DFT-PBEsol gives the (100) surface of Zr2VSi2 (P4/mbm) (13.3 Å film) a work function Φ of 3.78 eV. DFT-PBEsol gives tetragonal Ta₄Nb(001) (#87) (thickness t = 8.2 Å) a work function Φ of 3.82 eV. DFT-PBEsol predicts that cubic Sc₂IrCo(110) (#225) (thickness t = 8.9 Å) has a work function Φ of 4.07 eV. DFT-PBEsol gives the (110) surface of Ag13In2 (P-1) (7.8 Å film) a work function Φ of 4.31 eV. HSEsol gives the (11-20) surface of Hf2CSe (P63/mmc) (8.5 Å film) a work function Φ of 3.79 eV. rev-vdW-DF2 gives the (001) surface of TaNb2 (I4/mmm) (19.7 Å film) a work function Φ of 3.84 eV. r²SCAN+D3(BJ) predicts that a two-dimensional (2D) nanosheet of monoclinic ZrTaSnSe₆ (#8) (1-layer) (remark: doubtful) has a work function Φ of 5.36 eV. HISS gives tetragonal Ta₅Pd(110) (#123) (thickness t = 4.6 Å) a work function Φ of 4.77 eV. vdW-DF-cx gives monoclinic Ag₄Cu₃(001) (#12) (thickness t = 15.1 Å) a work function Φ of 4.19 eV. DFT-r2SCAN predicts that the (110) surface of Ru3B (Cmcm) (10.6 Å film) has a work function Φ of 4.44 eV. DFT-r2SCAN gives orthorhombic TaWN₂(110) (#36) (thickness t = 12.2 Å) a work function Φ of 3.87 eV. DFT-PBEsol gives cubic Au₂Al(110) (#225) (thickness t = 4.2 Å) a work function Φ of 4.80 eV. HSE12s predicts that tetragonal MgZrRh(100) (#129) (thickness t = 6.5 Å) has a work function Φ of 3.32 eV. DFT (LDA) gives orthorhombic Pd₄Ge(100) (#65) (thickness t = 8.0 Å) a work function Φ of 5.01 eV. DFT-PBEsol predicts that cubic Co₂GaGe(110) (#225) (thickness t = 8.1 Å) has a work function Φ of 4.83 eV. optB86b-vdW gives cubic AuAgSb(110) (#216) (thickness t = 4.5 Å) (remark: doubtful) a work function Φ of 4.86 eV. DFT-HSE06 gives tetragonal Cr₄Ga(101) (#87) (thickness t = 7.9 Å) a work function Φ of 3.66 eV. AM05 gives a neutral vacant S site (next to 1 Ni and 2 Ta) in a sheet of NiTa₂S₆ (27-atom host supercell) a work function Φ of 5.49 eV. DFT-PBEsol predicts that a (110)-oriented film of RuCuZn₂ (approximately 8 Å thick, with Pd on the outermost Cu sites) has a work function Φ of 4.88 eV. DFT-HSE06 gives a (101̄0)-oriented film of Sr₂Pt₃Zn₆ (film thickness ~13 Å, plane indexed on the ordered lattice) a work function Φ of 3.24 eV. DFT-PBEsol predicts that tetragonal Ti₂WSi₂(100) (#127) (thickness t = 9.7 Å) has a work function Φ of 4.33 eV. DFT-PBEsol predicts that a (110)-oriented film of Ta₈Rh (approximately 14 Å thick, with V on the outermost Ta sites) has a work function Φ of 4.39 eV. DFT-PBEsol gives the (110) surface of LaPt3Al2 (Cmcm) (19.0 Å film) a work function Φ of 3.85 eV. DFT-r2SCAN predicts that monoclinic Sc₂VC₂(010) (#15) (thickness t = 9.7 Å) has a work function Φ of 2.98 eV.